Within r2SCAN+rVV10, an inhibitor layer of N,N-dimethylaniline (bound by PhNMe2 → C8H10N* + ½ H2) on bare TiN(100) (1.78 nm² cell) (remark: this method missed its lab check on layers' densities and losses; its electronic state is in doubt) is found to have a ΔE_rxn per added molecule, 0 → 0.6 nm⁻² of -0.61 eV, a ΔE_rxn per added molecule, 0.6 → 1.1 nm⁻² of -0.83 eV, a ΔE_rxn per added molecule, 1.1 → 1.7 nm⁻² of -0.88 eV, a ΔE_rxn per added molecule, 1.7 → 2.2 nm⁻² of -1.06 eV and a ΔE_rxn per added molecule, 2.2 → 2.8 nm⁻² of 1.18 eV.

Within transition-state theory on r2SCAN+rVV10, the ligand transfer O* + NbF5 → O-NbF4* + F*, which hands F to a top Hf atom (originally bonded to 6 O) on clean (-111)-oriented slab of monoclinic HfO2 (1.31 nm² cell) (remark: not checked against measurements; a higher saddle may lie on the way) is found to have a log10 of the rate coefficient in s⁻¹ for crossing the activation barrier from the adsorbed state, 150 °C of 7.0, a log10 of the rate coefficient in s⁻¹ for crossing the activation barrier from the adsorbed state, 250 °C of 8.0 and a log10 of the rate coefficient in s⁻¹ for crossing the activation barrier from the adsorbed state, 350 °C of 8.7.

An O atom (bonded to 1 In, 1 Ga and 2 Zn; 2.86 Å from the defect) at an O vacancy (charge 0; the missing O was bonded to 1 In, 1 Ga and 1 Zn; nearest metals In at 1.1 Å, Zn at 1.8 Å, Ga at 2.9 Å, Zn at 3.1 Å and Zn at 3.3 Å) in a-InGaZnO (In:Ga:Zn = 1:1:4) was studied in LAK on r2SCAN geometries (remark: such values missed their lab check; a learned potential made the glass), where its ¹⁷O quadrupole coupling constant (C_Q) equals -2.87 MHz.

Within harmonic transition-state theory on rev-vdW-DF2, the reaction Ru(tmm)(CO)3* → Ru(tmm)(CO)2* + CO* on Ru(10-11) (tmm: trimethylenemethane) (remark: this method missed its lab check on barriers; the saddle is mainly another motion than the bond's breaking) is found to have a log10 of the forward rate constant in s⁻¹ at 200 °C of 10.9, a log10 of the forward rate constant in s⁻¹ at 300 °C of 11.2, a log10 of the forward rate constant in s⁻¹ at 400 °C of 11.5, a log10(k_rev/s⁻¹) at 300 °C, per site at unit coverages of 2.7 and a log₁₀ of the surface reaction probability per collision from the gas phase at 300 °C of 0.0.

Within RPBE//rev-vdW-DF2, the reaction SiN(CH3)2* + H* → HN(CH3)2* + Si* on Si-terminated hexagonal MoSi2(10-11) (remark: the saddle is only one stage's, and another may be higher; DFT didn't follow the whole path) is found to have an activation energy relative to the separately adsorbed reactants of 1.14 eV.

Within B2GP-PLYP-D3(BJ)//ωB97X-D3(BJ), the gas-phase dissociative electron attachment e⁻ + GaMe(OMe) → GaMe + OCH3⁻ (remark: not checked against measurements) is found to have a thermodynamic energy threshold E_thr at 0 K of 0.88 eV.

Within r2SCAN on HSE06 geometries, a complex of a carbon-on-nitrogen substitution and oxygen at an interstitial site (C_{N}–O_{i}) in beta-Si3N4 (charge 0, spin 1/2, on the N site with 3 Si at a mean 1.74 Å, about Cs symmetry, nucleus: N with 3 Si at 1.72 to 1.75 Å, 2.61 Å from the atom with the most spin, mean of 2 alike) is found to have a ¹⁴N nuclear quadrupole coupling constant of -2.48 MHz and an atomic spin population (Voronoi partitioning) of 0.007 electrons.

tetragonal (P42/nmc) HfO2:Al,F with Al at a cation-site fraction of 6.25% and F at an anion-site fraction of 3.12% (stress-free, one quasi-random Hf30Al2O62F2 cell) was studied in DFT-HSE06 (remark: not checked against measurements; the tetragonal cell is distorted, and is tetragonal only on average; the cell is held, and may deform if free), where its mean optical dielectric constant equals 4.29.

Within B2GP-PLYP-D3(BJ)//ωB97X-D3(BJ), the unimolecular decomposition of TaFCl4(g) to TaCl4(g) and F(g) (remark: not checked against measurements) is found to have a bond dissociation energy at 0 K of 5.40 eV.

Within rev-vdW-DF2, the reaction Ta(N(CH3)2)* → Ta(CH3NCH2)* + H* on N-terminated ε-TaN(10-11) (remark: this method puts whole depositions too far uphill) is found to have a reaction energy E_rxn, non-interacting separate adsorbates of -1.08 eV.

The reaction FC6H4NH2 → C6H5FN* + H* (by C-H scission) on bare Mo(110) surface (1.12 nm² cell) was studied in rev-vdW-DF2//r2SCAN+rVV10 (remark: not checked against measurements), where its energy change of reaction from isolated reactants to adsorbed products equals -3.03 eV.

Within HSE06 (partly with r2SCAN force constants) + T-matrix and Boltzmann transport, a calcium-on-tin substitution (CaSn) in tetragonal rutile SnO2 (charge -2, no free-carrier scattering, 1e20 defects/cm³) (remark: the same calculation in r2SCAN missed its lab check on dopants that give free carriers; the defect's scattering is probably a little low) is found to have a mean phonon-defect scattering rate at 1.5 THz (force-constant perturbation only) of 0.67 ns⁻¹, a mean phonon-defect scattering rate at 2 THz (force-constant perturbation only) of 3.6 ns⁻¹, a mean phonon-defect scattering rate at 3 THz (force-constant perturbation only) of 56 ns⁻¹, a mean phonon-defect scattering rate at 4 THz (force-constant perturbation only) of 55 ns⁻¹, a mean phonon-defect scattering rate at 6 THz (force-constant perturbation only) of 96 ns⁻¹ and a mean phonon-defect scattering rate at 8 THz (force-constant perturbation only) of 98 ns⁻¹.

Within RPBE//r2SCAN+rVV10, the reaction HCl(g) → HCl(surface, split or whole) on AlN(10-10), with one NH2 on each top Al and one H on each top N, after adsorbing 8.6 HCl per nm² (0.93 nm² cell) (remark: not checked against measurements) is found to have a coverage-averaged reaction energy, 0 → this coverage of -1.08 eV and an average reaction energy from 6.5 per nm² to this coverage of -1.28 eV.

a free-standing ZrO2 slab (parent phase: polar orthorhombic Pca21, orientation: (111), cation layers: 2) (polar axis c, with 4 H2O taken up on each face per 46 Å² cell) was studied in PBEsol on r2SCAN+rVV10 geometries (remark: the same calculation in r2SCAN+rVV10 missed its lab check; includes the effect of the field from its faces' net charge), where its adsorption energy per H2O relative to the bare film (negative if favorable) equals -1.091 eV.

the reaction of H2F3⁻ with GeH(GeH3)2-H (a germanium cluster model) in water that breaks the Ge–H bond (3 further explicit waters, etchant at 1 mol/L, direct path with no adduct) was studied in PBE0-D3(BJ)/SMD//B3LYP-D4 (remark: this method missed its lab check; ωB97M-V's barriers for Ge and SiGe are far above those from measured etch rates), where its maximum Gibbs energy rise from the reactants or any minimum to a later transition state at 25 °C equals 135.9 kJ mol⁻¹ and its log10 of the per-bond transition state theory rate in s⁻¹ at 25 °C in 1 M etchant equals -11.0.

Zn on Ga's site in wurtzite GaN [P63mc] (net spin 1 μB at charge 0 and 0 μB at charge -1) was studied in DFT-r2SCAN (remark: depends on the cell's size; such barriers missed their lab check, and real ones can be far lower), where its Marcus barrier for hole capture in charge state -1 equals 0.00 eV.